Simulation summary

Within HSE06, Ba4CaMn2MoO12 in R3m, No. 160 is found to have an electronic part of the relative permittivity (εel) of 4.19, a real part of the refractive index of 2.05, a double refraction of 0.148, a normal-incidence reflectance below the band gap of 0.118 and an electronic polarizability of 35.4 Å³ per formula unit.
Within r²SCAN and r²SCAN+rVV10, BiAsO3 in P21/c is found to have an electronic part of the relative permittivity (εel) of 5.11, an ionic contribution to the dielectric constant of 13.7, a real part of the refractive index of 2.26, a double refraction of 0.094, a normal-incidence reflectance below the band gap of 0.149 and an electronic polarizability of 10.3 Å³ per formula unit.
Within HSE06, CaTi4(PO4)6 in R-3 is found to have an electronic part of the relative permittivity (εel) of 3.26, a real part of the refractive index of 1.81, a double refraction of 0.003, a normal-incidence reflectance below the band gap of 0.082 and an electronic polarizability of 46.1 Å³ per formula unit.
Experimentally, B (beta-rhombohedral, R-3m) has an electronic permittivity of 8.4 (polycrystal, short-wavelength side of the 21 um absorption band). Experimentally, B (phase not stated) has a refractive index of 3.42 (polycrystal, at 550 nm, about 1000 ppm impurities, mainly carbon). Within r2SCAN, B in Pnnm, No. 58 is found to have an electronic part of the relative permittivity (εel) of 11.2, an ionic contribution to the dielectric constant of 2.29, a real part of the refractive index of 3.35, a double refraction of 0.873, a normal-incidence reflectance below the band gap of 0.292 and an electronic polarizability of 1.29 Å³ per formula unit.
Na4P2Se6 in Cmce, No. 64 was studied in r²SCAN and r²SCAN+rVV10 (remark: has imaginary modes), where its electronic part of the relative permittivity (εel) equals 4.86, its ionic contribution to the dielectric constant equals 3.14, its real part of the refractive index equals 2.20, its double refraction equals 0.117, its normal-incidence reflectance below the band gap equals 0.141 and its electronic polarizability equals 41.1 Å³ per formula unit.
SrZnHf2N4 in Cmcm, No. 63 was studied in r2SCAN, where its electronic part of the relative permittivity (εel) equals 7.80, its ionic contribution to the dielectric constant equals 64.7, its real part of the refractive index equals 2.79, its double refraction equals 0.200, its normal-incidence reflectance below the band gap equals 0.223 and its electronic polarizability equals 17.2 Å³ per formula unit.
SrCa3Ti4O12 in Pm, No. 6 was studied in HSE06, where its electronic part of the relative permittivity (εel) equals 5.01, its real part of the refractive index equals 2.24, its double refraction equals 0.013, its normal-incidence reflectance below the band gap equals 0.146 and its electronic polarizability equals 31.1 Å³ per formula unit.
Within HSE06, Ba2CaSi2O6 in R-3m, No. 166 is found to have an electronic part of the relative permittivity (εel) of 3.12, a real part of the refractive index of 1.77, a double refraction of 0.000, a normal-incidence reflectance below the band gap of 0.077 and an electronic polarizability of 17.9 Å³ per formula unit.
Within r2SCAN, MgGa2SiAs4 in I-42m, No. 121 is found to have an electronic part of the relative permittivity (εel) of 10.3, an ionic contribution to the dielectric constant of 2.16, a real part of the refractive index of 3.21, a double refraction of 0.052, a normal-incidence reflectance below the band gap of 0.276 and an electronic polarizability of 33.4 Å³ per formula unit.
BaMgBiF in P4/nmm was studied in HSE06, where its electronic part of the relative permittivity (εel) equals 7.23, its real part of the refractive index equals 2.69, its double refraction equals 0.510, its normal-incidence reflectance below the band gap equals 0.210 and its electronic polarizability equals 17.0 Å³ per formula unit.
Cr2NiB2 in Immm was studied in HSE06, where its electronic part of the relative permittivity (εel) equals 29.5, its real part of the refractive index equals 5.43, its double refraction equals 0.944, its normal-incidence reflectance below the band gap equals 0.475 and its electronic polarizability equals 9.81 Å³ per formula unit.
cation-ordered rocksalt Li3NbO4 was studied in r2SCAN, where its electronic part of the relative permittivity (εel) equals 3.70, its ionic contribution to the dielectric constant equals 13.6, its real part of the refractive index equals 1.92, its double refraction equals 0.000, its normal-incidence reflectance below the band gap equals 0.100 and its electronic polarizability equals 8.36 Å³ per formula unit.
tetragonal TlInTe2 was studied in r²SCAN and r²SCAN+rVV10, where its electronic part of the relative permittivity (εel) equals 11.2, its ionic contribution to the dielectric constant equals 18.9, its real part of the refractive index equals 3.35, its double refraction equals 0.189, its normal-incidence reflectance below the band gap equals 0.292 and its electronic polarizability equals 24.2 Å³ per formula unit.
MnSO3 in R-3, No. 148 was studied in HSE06, where its electronic part of the relative permittivity (εel) equals 3.08, its real part of the refractive index equals 1.76, its double refraction equals 0.007, its normal-incidence reflectance below the band gap equals 0.075 and its electronic polarizability equals 6.33 Å³ per formula unit.
La3AgO6 in P2/m was studied in HSE06, where its electronic part of the relative permittivity (εel) equals 4.73, its real part of the refractive index equals 2.17, its double refraction equals 0.352, its normal-incidence reflectance below the band gap equals 0.137 and its electronic polarizability equals 20.5 Å³ per formula unit.
Within HSE06, YHSe in P-6m2, No. 187 is found to have an electronic part of the relative permittivity (εel) of 7.60, a real part of the refractive index of 2.76, a double refraction of 0.010, a normal-incidence reflectance below the band gap of 0.219 and an electronic polarizability of 8.21 Å³ per formula unit.